- monoclinic Hg1 S3 Zn2 in Cc, monoclinic: r2SCAN+rVV10 density 5.59 g/cm³, energy above competing phases 21 meV/atom, cohesive energy 2.92 eV/atom
- cubic K1 Na2 Sb1 in Fm3̄m, cubic: r2SCAN+rVV10 density 3.05 g/cm³, energy above competing phases -18 meV/atom, cohesive energy 2.08 eV/atom
- tetragonal Ag1 K1 O1 in I4/mmm, tetragonal: DFT-r2SCAN density 4.11 g/cm³, energy above competing phases -59 meV/atom, cohesive energy 3.07 eV/atom [experiment: Ag1 K1 O1 (tetragonal, I-4): density 4.04 g/cm³ (X-ray density)]
- rhombohedral S1 Sb2 Se2 in R3̄m, rhombohedral: r2SCAN+D4 density 5.46 g/cm³, energy above competing phases 25 meV/atom
- monoclinic Al2 Ga1 N3 in Cm, monoclinic: DFT-r2SCAN density 4.27 g/cm³, energy above competing phases 6 meV/atom, cohesive energy 5.36 eV/atom
- B2 FeCo: revTPSS density 8.63 g/cm³, states at Fermi level 0.62 per eV per atom [experiment: density 8.23 g/cm³ (wairauite, calculated from X-ray cell)]
- rhombohedral C3 Cr2 Nb2 in R3̄m, rhombohedral, spin-unpolarized: DFT-r2SCAN density 7.17 g/cm³, cohesive energy 6.35 eV/atom, states at Fermi level 0.491 per eV per atom
- hexagonal C2 Ga1 Ti3 in P6₃/mmc, hexagonal: DFT-r2SCAN density 5.26 g/cm³, energy above competing phases -9 meV/atom, cohesive energy 6.28 eV/atom, states at Fermi level 0.28 per eV per atom
- monoclinic Fe2 Ni3 in C2/m, monoclinic: DFT-r2SCAN density 8.62 g/cm³, energy above competing phases 41 meV/atom, cohesive energy 4.73 eV/atom, states at Fermi level 0.66 per eV per atom
- orthorhombic Ba1 Pt1 Sn2 in Cmcm, orthorhombic: DFT-r2SCAN density 8.57 g/cm³, energy above competing phases 0 meV/atom, cohesive energy 4.35 eV/atom, states at Fermi level 0.37 per eV per atom
- monoclinic N3 P1 Ti1 in C2/c, monoclinic: DFT-r2SCAN density 4.09 g/cm³, energy above competing phases 77 meV/atom, cohesive energy 5.50 eV/atom
- rhombohedral dysprosium oxide fluoride: r2SCANh density 8.44 g/cm³, energy above competing phases -36 meV/atom [experiment: DyOF (phase not stated): density 8.18 g/cm³]